DFT results

Within DFT (PBEsol), ordered Cd0.25Zn0.75Se in Pm is found to have a lowest optical phonon frequency at Γ (imaginary shown as negative) of 37.70 cm^-1.
Within rVV10, AgNCO in Cmcm (biaxial ε_∥ = -2%, (100) plane) is found to have a lowest optical phonon frequency at Γ (imaginary shown as negative) of 11.55 cm^-1.
Within DFT (PBEsol), ScAuF6 in R-3 is found to have a lowest optical phonon frequency at Γ (imaginary shown as negative) of -189.1 cm^-1.
Within HSE06 hybrid DFT, HfTaSi2C4 in P3m1 is found to have a lowest optical phonon frequency at Γ (imaginary shown as negative) of 57.44 cm^-1.
WRh2Cu in I4/mmm was studied in MACE-MPA-0 (machine-learned potential), where its lowest optical phonon frequency at Γ (imaginary shown as negative) equals 114.3 cm^-1.
HgSnN2 in I-42d (keeping the CdSnN2 lattice) was studied in DFT (PBEsol), where its lowest optical phonon frequency at Γ (imaginary shown as negative) equals 53.69 cm^-1.
B5P3Sb2 in R3m was studied in r2SCAN meta-GGA, where its lowest optical phonon frequency at Γ (imaginary shown as negative) equals 83.56 cm^-1.
Within DFT (PBEsol), TeO3 in R-3c (+1.6% biaxial strain in the (10-10) plane) is found to have a lowest optical phonon frequency at Γ (imaginary shown as negative) of 187.6 cm^-1.
Within PET-OMAD-S (machine-learned potential), Hf2Sn2SeS in P4mm is found to have a lowest optical phonon frequency at Γ (imaginary shown as negative) of 70.27 cm^-1.
Within HSE06 hybrid DFT, ScRh2NiB in P4/mmm is found to have a lowest optical phonon frequency at Γ (imaginary shown as negative) of 124.6 cm^-1.
YInO3 in Pnma (+3% biaxial strain in the (001) plane) was studied in DFT (PBEsol), where its lowest optical phonon frequency at Γ (imaginary shown as negative) equals 68.65 cm^-1.
CrB-type NbB in Cmcm (+1.6% biaxial strain in the (001) plane) was studied in HSE06 hybrid DFT, where its lowest optical phonon frequency at Γ (imaginary shown as negative) equals 205.8 cm^-1.